Computed values

Calculations on a Pb-on-Tl substitution (Pb_Tl) in Tl2ReCl6 (space group No. 225) (substitution level 1/8) with PBEsol (remark: not the ground state) yield a net spin moment of the cell of 11 μB and a largest spin moment on one atom of 1.718 μB.
With r2SCAN+rVV10, we obtain for neutral Cu in an interstitial position (Cu_i) in MnSb4Se7 (space group No. 12) (36-atom simulation cell) (remark: not the ground state; doubtful: the moment doesn't fit the electron count, so bands are partly filled on this k-mesh) a net spin moment of the cell of 14.25 μB and a largest spin moment on one atom of 4.497 μB.
Calculations on a Pt-on-Zn substitution (Pt_Zn) in zinc-blende ZnTe (substitution level 1/16) with r2SCAN (remark: doubtful) yield a net spin moment of the cell of 0.250 μB and a largest spin moment on one atom of 0.079 μB.
Calculations on Na substituting for Si in Mg2SiO4 (space group Cmc21) (1 in 6) with PBEsol+SOC yield a net spin moment of the cell of 2.999 μB, a largest spin moment on one atom of 0.470 μB and a largest orbital moment on one atom, in size of 0.005 μB.
With BEEF-vdW, we obtain for a Ti-on-In substitution (Ti_In) in zinc-blende indium antimonide (space group No. 216) (substitution level 1/16) (remark: doubtful: the moment doesn't fit the electron count, so bands are partly filled on this k-mesh) a net spin moment of the cell of 0.750 μB and a largest spin moment on one atom of 0.748 μB.
Calculations on Zn substituting for Bi in Bi2Fe4O9 (space group Pbam) (1 in 4) with r2SCAN+rVV10 (remark: not the ground state) yield a net spin moment of the cell of 39 μB and a largest spin moment on one atom of 4.025 μB.
Calculations on an In-on-Mo substitution (In_Mo) (site 1 of 2) in Mo2VSnS8 (space group No. 156) (substitution level 1/6) with SOGGA (remark: doubtful) yield a net spin moment of the cell of 2.208 μB.
With r2SCAN, we obtain for a Zr-on-Ti substitution (Zr_Ti) in Ti2MnF9 (space group No. 164) (x_Zr = 25%) a net spin moment of the cell of 12 μB and a largest spin moment on one atom of 4.393 μB.
With r2SCAN+rVV10, we obtain for O substituting for F (site 4 of 4) in Sr4Zn3F14 (space group P-62m) (1 in 28) a net spin moment of the cell of 1 μB and a largest spin moment on one atom of 0.440 μB.
Calculations on a neutral Tl-site vacancy (V_Tl) in TlSnCl3 (thallium tin trichloride) (space group No. 161) (30-atom simulation cell) with TASK (remark: doubtful: the moment doesn't fit the electron count, so bands are partly filled on this k-mesh) yield a net spin moment of the cell of 0.556 μB and a largest spin moment on one atom of 0.141 μB.
With PBEsol, we obtain for a Te-on-Sb substitution (Te_Sb) in RaCa2Sb2 (space group No. 164) (substitution level 1/12) (remark: doubtful) a net spin moment of the cell of 0.337 μB and a largest spin moment on one atom of 0.010 μB.
With PBEsol, we obtain for C substituting for N (6-fold site) in Mg3BN3 (space group P4/mmm) (1 in 24) a net spin moment of the cell of 1.074 μB and a largest spin moment on one atom of 0.404 μB.
With PBEsol, we obtain for Zn substituting for Ga (site 1 of 5) in InGa5PSb5 (space group P3m1) (1 in 20) (remark: doubtful: the moment doesn't fit the electron count, so bands are partly filled on this k-mesh) a net spin moment of the cell of 0.636 μB and a largest spin moment on one atom of 0.044 μB.
With HSE12s, we obtain for an O-on-F substitution (O_F) in HfTiF6 (space group No. 225) (x_O = 16.7%) a net spin moment of the cell of 1 μB and a largest spin moment on one atom of 0.746 μB.
With vdW-DF-cx, we obtain for a Li-on-In substitution (Li_In) in h-yttrium indium oxide (substitution level 1/6) a net spin moment of the cell of 2 μB and a largest spin moment on one atom of 0.578 μB.
With PBEsol, we obtain for a Cu-on-Zn substitution (Cu_Zn) in Cd4ZnO5 (space group No. 160) (substitution level 1/4) a net spin moment of the cell of 1.094 μB and a largest spin moment on one atom of 0.558 μB.
Calculations on a Sb-on-Hf substitution (Sb_Hf) (next to 6 Se) in a sheet of Hf3Zr2S4Se6 (substitution level 1/6) with LDA (remark: doubtful) yield a net spin moment of the cell of 0.221 μB and a largest spin moment on one atom of 0.028 μB.
Calculations on a Cd-on-P substitution (Cd_P) in wurtzite-derived Mg2PN3 (x_Cd = 25%) with r2SCAN yield a net spin moment of the cell of 3 μB and a largest spin moment on one atom of 0.712 μB.
Calculations on a Cd-on-Ag substitution (Cd_Ag) in AgNCO (space group No. 148) (x_Cd = 8.33%) with r2SCAN yield a net spin moment of the cell of 1 μB and a largest spin moment on one atom of 0.177 μB.
With r2SCAN, we obtain for a F-on-O substitution (F_O) in Ba2ScAuO6 (space group No. 225) (substitution level 1/24) a net spin moment of the cell of 1 μB and a largest spin moment on one atom of 0.397 μB.
With PBEsol, we obtain for Au substituting for Ti in ramsdellite TiO2 (space group Pnma) (1 in 8) a net spin moment of the cell of 1 μB and a largest spin moment on one atom of 0.341 μB.
With r2SCAN, we obtain for a neutral Hf-site vacancy (V_Hf) in HfTi3Zn4 (space group No. 123) (32-atom simulation cell) (remark: doubtful: the moment doesn't fit the electron count, so bands are partly filled on this k-mesh) a net spin moment of the cell of 0.955 μB and a largest spin moment on one atom of 0.662 μB.
With PBEsol, we obtain for a P-on-O substitution (P_O) (1-fold site) in RbInW2O8 (space group No. 164) (x_P = 12.5%) a net spin moment of the cell of 1 μB and a largest spin moment on one atom of 0.406 μB.
Calculations on a vanadium-on-Zr substitution in Zr2N2O (space group No. 71) (doped with 25% vanadium, biaxially strained by +3% in the ordered crystal's own (100) plane) with HSE06 yield a net spin moment of the cell of 1 μB and a largest spin moment on one atom of 0.740 μB.
Calculations on a neutral Cl-site vacancy (V_Cl) in Cs2LiTlCl6 (space group No. 225) (30-atom simulation cell) with HSE06 (remark: doubtful) yield a net spin moment of the cell of 0.998 μB.
Calculations on a neutral Sc-site vacancy (V_Sc) (site 4 of 5) in YSc5InN7 (space group No. 160) (42-atom simulation cell) with HLE17 (remark: doubtful: the moment doesn't fit the electron count, so bands are partly filled on this k-mesh) yield a net spin moment of the cell of 2.624 μB and a largest spin moment on one atom of 0.338 μB.
Calculations on a neutral Zn self-interstitial (Zn_i) in zinc-blende ZnPo (32-atom simulation cell) with r2SCAN yield a net spin moment of the cell of 0.000 μB and a largest spin moment on one atom of 0.000 μB.
With SOGGA, we obtain for a Ti-on-Mg substitution (Ti_Mg) in rock-salt magnesium selenide (substitution level 1/16) (remark: doubtful: the moment doesn't fit the electron count, so bands are partly filled on this k-mesh) a net spin moment of the cell of 1.86 μB and a largest spin moment on one atom of 1.352 μB.
With PBEsol, we obtain for an Au-on-Zn substitution (Au_Zn) in ZnPbF6 (space group No. 148) (substitution level 1/4) a net spin moment of the cell of 1.001 μB and a largest spin moment on one atom of 0.567 μB.
Calculations on neutral Ag on the Cu site (Ag_Cu) in AgCuAsO4 (space group No. 82) (28-atom simulation cell) with BEEF-vdW (remark: doubtful: the moment doesn't fit the electron count, so bands are partly filled on this k-mesh) yield a net spin moment of the cell of 3.78 μB and a largest spin moment on one atom of 0.572 μB.
With r2SCAN, we obtain for a Pb-on-In substitution (Pb_In) in InAl5As3Sb3 (space group No. 156) (substitution level 1/4) (remark: doubtful: the moment doesn't fit the electron count, so bands are partly filled on this k-mesh) a net spin moment of the cell of 0.750 μB and a largest spin moment on one atom of 0.083 μB.
With LDA, we obtain for a neutral Cl-site vacancy (V_Cl) in NaSnF2Cl (space group No. 11) (30-atom simulation cell) a net spin moment of the cell of 1.002 μB and a largest spin moment on one atom of 0.289 μB.